PW91 gives a neutral Se-site vacancy (V_{Se}) in a sheet of HfSSe (36-atom supercell, referenced to the pure elements) (remark: doubtful: it includes the strain energy of another functional's geometry) a defect formation energy of 2.92 eV.
DFT (PBEsol) predicts that a neutral N interstitial in Sc2In2GaN5 [Cm] (30-atom cell, from the pure elements) has a defect formation energy of 2.68 eV.
SevenNet-l3i5 (machine-learned potential) gives a neutral Ba-site vacancy (V_{Ba}) in Ba2TiPbO6 [P4mm] (30-atom supercell, referenced to the pure elements) a defect formation energy of 7.90 eV.
PET-MAD-S 1.6 (machine-learned potential) gives a neutral Pt-site vacancy (V_{Pt}) in RhPt2 [P-3m1] (Rh-rich limit, 27-atom supercell under +1.5% (0001) biaxial strain ({111} of the parent cubic lattice)) a defect formation energy of 1.22 eV.
r2SCAN meta-GGA predicts that a neutral Pt-site vacancy (V_{Pt}) in RuPt [P-6m2] (36-atom cell, Pt-rich growth conditions) (remark: doubtful) has a defect formation energy of 1.06 eV.
DFT (PBE) predicts that a neutral Ir-site vacancy (V_{Ir}) (site 2 of 2) in RuIr3O8 [Cmmm] (24-atom supercell, referenced to the pure elements) has a defect formation energy of 2.44 eV.
DFT (PBE) gives a neutral Ge-site vacancy (V_{Ge}) (next to 2 Ge and 2 Sn) in Si3Ge2Sn [Imm2] (30-atom supercell, referenced to the pure elements) a defect formation energy of 1.47 eV.
DFT (PBE) predicts that a neutral Hf-site vacancy (V_{Hf}) in Hf3As2S3 [P-62m] (24-atom supercell, referenced to the pure elements) (remark: doubtful: it includes the strain energy of another functional's geometry) has a defect formation energy of 4.65 eV.
r2SCAN meta-GGA gives neutral S on the Pb site (S_{Pb}) (site 3 of 3) in SnPb5S4Se2 [P2/m] (24-atom supercell, referenced to the pure elements) a defect formation energy of 3.05 eV.
PET-OMAD-S (machine-learned potential) gives a neutral Mo-site vacancy (V_{Mo}) in MoSi3C4 [P3m1] (32-atom supercell, referenced to the pure elements) a defect formation energy of 2.89 eV.
PET-OMAD-S (machine-learned potential) gives a neutral Al-site vacancy (V_{Al}) (site 3 of 4) in Ag2CuAl9 [P4/mmm] (24-atom supercell, referenced to the pure elements) a defect formation energy of 0.34 eV.
PBE+D3(BJ) predicts that neutral S on the Sn site (S_{Sn}) in HfSnS2Se2 [P2/m] (24-atom supercell, referenced to the pure elements) has a defect formation energy of 2.28 eV.
DFT (PBE) predicts that a neutral H interstitial defect (H_{i}) in TiNb2CN2 [P-3m1] (24-atom supercell, referenced to the pure elements) has a defect formation energy of 1.98 eV.
rVV10 predicts that a neutral H interstitial in NbWSe4 [P-6m2] (24-atom cell, from the pure elements) has a defect formation energy of -0.63 eV.
DFT-LDA predicts that a neutral H interstitial defect (H_{i}) in thallium gallium selenide [P-6m2] (32-atom supercell, referenced to the pure elements) (remark: doubtful: it includes the strain energy of another functional's geometry) has a defect formation energy of 0.66 eV.
PW91 predicts that a neutral Ti-site vacancy (V_{Ti}) in TiIrO4 [Cmmm] (24-atom supercell, referenced to the pure elements) (remark: doubtful: it includes the strain energy of another functional's geometry) has a defect formation energy of 9.54 eV.
r2SCAN+D3(BJ) gives a neutral Li interstitial defect (Li_{i}) in skippenite (Bi2Se2Te) (35-atom supercell, referenced to the pure elements) (remark: doubtful) a defect formation energy of -1.10 eV.
r2SCAN meta-GGA gives neutral C on the N site (C_{N}) in Hf2TiCN2 [I4/mmm] (30-atom supercell, referenced to the pure elements) a defect formation energy of 1.59 eV.
DFT (PBEsol) gives a neutral N interstitial defect (N_{i}) in AuAg [R-3m] (32-atom cell, Ag-rich growth conditions) (remark: doubtful: it includes the strain energy of another functional's geometry) a defect formation energy of 3.02 eV.
PET-MAD-S 1.6 (machine-learned potential) gives a neutral Ga-site vacancy (V_{Ga}) (site 2 of 2) in Ga3AlN2As2 [Cmm2] (32-atom supercell, referenced to the pure elements) a defect formation energy of 1.40 eV.
r2SCAN meta-GGA predicts that neutral S on the Pt site (S_{Pt}) in a sheet of platinum disulphide (S-rich, in-plane εxx = εyy = +2%, 36 atoms per cell) (remark: doubtful: it includes the strain energy of another functional's geometry) has a defect formation energy of 1.85 eV.
DFT (PBEsol) gives a neutral F interstitial defect (F_{i}) in rutile titanium(IV) oxide (24-atom cell, O-rich growth conditions) a defect formation energy of 1.02 eV.
MACE-MPA-0 (machine-learned potential) predicts that a neutral Hf-site vacancy (V_{Hf}) (site 1 of 3) in Hf5ZrN6 [P2/m] (24-atom supercell, referenced to the pure elements) has a defect formation energy of 2.37 eV.
r2SCAN meta-GGA gives a neutral N-on-C antisite in TiHfCN [R3m] (28-atom cell, from the pure elements) a defect formation energy of -1.78 eV.